Simulation summary

Calculations on arsenic replacing oxygen in LaOH (P4/nmm) (1 out of 8) with AM05 yield a computed E_gap (HOMO-LUMO) of 0.000 eV.

With GGA-PBEsol, we obtain for germanium replacing gallium (site 5 of 8) in ordered GaP0.125As0.875 (Pm) (doped with 6.25% germanium) a computed E_gap (HOMO-LUMO) of 0.000 eV.

With GGA-PBEsol, we obtain for vanadium replacing tungsten in tungsten trisulfide (WS3) (Pm-3m) (1 out of 8) a computed E_gap (HOMO-LUMO) of 0.000 eV.

With HSE06@PBE, we obtain for neutral antisite nitrogen on the carbon sublattice in Si2CN4 (Aea2) (periodic cell with 28 atoms) a computed E_gap (HOMO-LUMO) of 2.362 eV, a net spin magnetic moment per cell of 1 μB and a largest atomic spin magnetic moment of 0.155 μB.

Calculations on silicon replacing phosphorus (next to 1 Al and 3 Ga) in GaAl2P3 (P3m1) (doped with 16.7% silicon) with HSE yield a computed E_gap (HOMO-LUMO) of 0.000 eV.

Calculations on silicon replacing gallium (site 1 of 3) in ordered Ga0.5Al0.5Sb (P3m1) (doped with 11.1% silicon) with LDA yield a computed E_gap (HOMO-LUMO) of 0.000 eV.

With PBE+D3, we obtain for Ga substituting for Pb (site 1 of 5) in Zn3Pb5O8 (P4mm) (1 in 10) a computed E_gap (HOMO-LUMO) of 0.000 eV.

With PBE+D3(BJ), we obtain for tin replacing indium (site 4 of 5) in In5GaP6 (P3m1) (doped with 20% tin) a computed E_gap (HOMO-LUMO) of 0.000 eV.

Calculations on neutral antisite silicon on the germanium sublattice in ordered Mg2Si0.25Ge0.75 (Pm-3m) (periodic cell with 24 atoms) with GGA-PBE yield a computed E_gap (HOMO-LUMO) of 0.084 eV and a computed largest gap near E_F of 0.283 eV.

Calculations on phosphorus replacing silicon (site 3 of 11) in GeSi11 (P3m1) (1 out of 44) with GGA-PBEsol yield a computed E_gap (HOMO-LUMO) of 0.000 eV.

Calculations on phosphorus replacing selenium in MoSSe (P-6m2) (1 out of 8) with r²SCAN+D3(BJ) yield a computed E_gap (HOMO-LUMO) of 0.000 eV.

Calculations on tantalum replacing molybdenum in ordered W0.5Mo0.5O3 (P4cc) (1 out of 4) with GGA-PBEsol (remark: doubtful: the moment doesn't fit the electron count, so bands are partly filled on this k-mesh) yield a computed E_gap (HOMO-LUMO) of 0.000 eV.

Calculations on Si substituting for Ga (site 2 of 2) in In2Ga2P3As (R3m) (1 in 8) with GGA-PBEsol yield a computed E_gap (HOMO-LUMO) of 0.000 eV.

Calculations on marcasite-type ruthenium diantimonide with revTPSS yield a computed E_gap (HOMO-LUMO) of 0.000 eV.

Calculations on Cd2TeSe (P-4m2) with LDA yield a computed E_gap (HOMO-LUMO) of 0.196 eV.

With r²SCAN, we obtain for a neutral missing arsenic atom (site 1 of 2) in Ga5N2As3 (Cm) (periodic cell with 30 atoms) (remark: doubtful: the moment doesn't fit the electron count, so bands are partly filled on this k-mesh) a computed E_gap (HOMO-LUMO) of 0.000 eV.